Simulation summary

r2SCAN+rVV10 run on rock salt PoSr, at 300 K finished: frequency at 50% cumulative lattice thermal conductivity = 44 1/cm, frequency at 90% cumulative lattice thermal conductivity = 67 1/cm
r²SCAN run on Mg3N2 (P63/mmc, hexagonal), at 600 K finished: frequency at 50% cumulative lattice thermal conductivity = 134 1/cm, frequency at 90% cumulative lattice thermal conductivity = 374 1/cm
r²SCAN run on CdSO4·H2O (P21/c, monoclinic), at 300 K finished: frequency at 50% cumulative lattice thermal conductivity = 38 1/cm, frequency at 90% cumulative lattice thermal conductivity = 88 1/cm
r²SCAN run on FO3TiY (C2/m, monoclinic), at 300 K finished: frequency at 50% cumulative lattice thermal conductivity = 61 1/cm, frequency at 90% cumulative lattice thermal conductivity = 319 1/cm
r²SCAN run on Ca4BiAsO (I4mm), at 600 K finished: frequency at 50% cumulative lattice thermal conductivity = 44 1/cm, frequency at 90% cumulative lattice thermal conductivity = 230 1/cm
r2SCAN+rVV10 run on BNiSe3 (C2/m, monoclinic), at 300 K finished: frequency at 50% cumulative lattice thermal conductivity = 55 1/cm, frequency at 90% cumulative lattice thermal conductivity = 116 1/cm
r²SCAN run on Ba2LuO6Ru (Fm-3m, cubic), at 300 K finished: frequency at 50% cumulative lattice thermal conductivity = 75 1/cm, frequency at 90% cumulative lattice thermal conductivity = 175 1/cm
r2SCAN+rVV10 run on Rb2TeSe2 (Cmc21), at 300 K finished: frequency at 50% cumulative lattice thermal conductivity = 30 1/cm, frequency at 90% cumulative lattice thermal conductivity = 76 1/cm
r2SCAN+rVV10 run on AsBiOSr4 (I4mm, tetragonal), at 600 K finished: frequency at 50% cumulative lattice thermal conductivity = 37 1/cm, frequency at 90% cumulative lattice thermal conductivity = 214 1/cm
r2SCAN+rVV10 run on N2Sr6Te3 (I4/mmm, tetragonal), at 600 K finished: frequency at 50% cumulative lattice thermal conductivity = 53 1/cm, frequency at 90% cumulative lattice thermal conductivity = 323 1/cm
r2SCAN+U run on FeO7P2Sr (P21/c, monoclinic), at 300 K finished: frequency at 50% cumulative lattice thermal conductivity = 54 1/cm, frequency at 90% cumulative lattice thermal conductivity = 143 1/cm
r2SCAN+U run on double perovskite Ca2CoO6W, at 300 K finished: frequency at 50% cumulative lattice thermal conductivity = 71 1/cm, frequency at 90% cumulative lattice thermal conductivity = 208 1/cm
r²SCAN run on I6K2O18Ti (R-3, rhombohedral), at 300 K finished: frequency at 50% cumulative lattice thermal conductivity = 38 1/cm, frequency at 90% cumulative lattice thermal conductivity = 210 1/cm
r2SCAN+rVV10 run on Br3CaRb (Pnma, orthorhombic), at 300 K finished: frequency at 50% cumulative lattice thermal conductivity = 101 1/cm, frequency at 90% cumulative lattice thermal conductivity = 140 1/cm
r²SCAN run on AlGaSe4Zn (I-4, tetragonal), at 300 K finished: frequency at 50% cumulative lattice thermal conductivity = 40 1/cm, frequency at 90% cumulative lattice thermal conductivity = 75 1/cm
r2SCAN+rVV10 run on I3Sc (R-3, rhombohedral), at 300 K finished: frequency at 50% cumulative lattice thermal conductivity = 30 1/cm, frequency at 90% cumulative lattice thermal conductivity = 75 1/cm
r²SCAN run on Cu2S2Se2SiZn (Fmm2, orthorhombic), at 300 K finished: frequency at 50% cumulative lattice thermal conductivity = 38 1/cm, frequency at 90% cumulative lattice thermal conductivity = 64 1/cm
r²SCAN run on gamma-Li3PS4, at 600 K finished: frequency at 50% cumulative lattice thermal conductivity = 47 1/cm, frequency at 90% cumulative lattice thermal conductivity = 129 1/cm
r²SCAN run on Se2Zr (P21/m, monoclinic), at 300 K finished: frequency at 50% cumulative lattice thermal conductivity = 54 1/cm, frequency at 90% cumulative lattice thermal conductivity = 135 1/cm
r2SCAN+rVV10 run on Al4(P2S6)3 (C2), at 600 K finished: frequency at 50% cumulative lattice thermal conductivity = 49 1/cm, frequency at 90% cumulative lattice thermal conductivity = 92 1/cm
r²SCAN run on SmBO3 (P-1), at 300 K finished: frequency at 50% cumulative lattice thermal conductivity = 61 1/cm, frequency at 90% cumulative lattice thermal conductivity = 164 1/cm
r²SCAN run on LiRhS2 (P-3m1, trigonal), at 600 K finished: frequency at 50% cumulative lattice thermal conductivity = 116 1/cm, frequency at 90% cumulative lattice thermal conductivity = 177 1/cm
r2SCAN+U run on AlCoO3 (R-3, rhombohedral), at 300 K finished: frequency at 50% cumulative lattice thermal conductivity = 138 1/cm, frequency at 90% cumulative lattice thermal conductivity = 308 1/cm
r2SCAN+U run on Mn2O6SnZr (R3, rhombohedral), at 300 K finished: frequency at 50% cumulative lattice thermal conductivity = 65 1/cm, frequency at 90% cumulative lattice thermal conductivity = 181 1/cm